CO₂/β-Ga₂O₃(010) (clean surface), molecular adsorption, coverage 0.73 nm⁻²; r2SCAN+rVV10 (remark: the surface is metastable, as it has a lower form); shortest bond length between an O atom of the adsorbate and an Ga atom of the surface 1.91 Å; shortest bond length between an C atom of the adsorbate and an O atom of the surface 1.35 Å; largest Δr(C–O) upon adsorption 0.123 Å